Calculated properties

monoclinic NaBO2 (sodium metaborate) [P2_1/c, #14]; r²SCAN+rVV10; D_calc 2.71 g/cm3; cohesive energy (E_coh) 5.71 eV per atom [expt.: NaBO2 (R-3c): density 2.464 g/cm³ (298 K)]